Calculated properties

r²SCAN on HSE06 geometries gives O-site N in tetragonal rutile tin dioxide (charge +1, spin 1, about Cs symmetry, nucleus: Sn with 5 O at 2.00 to 2.07 Å and 1 N at 2.16 Å, 2.16 Å from the atom with the most spin) (remark: this charge is never the stable one; the isotropic part lacks core polarization) a ¹¹⁹Sn isotropic hyperfine parameter of 226 MHz and a ¹¹⁹Sn dipolar hyperfine coupling T (A∥ = a_iso + 2T) of 3.85 MHz.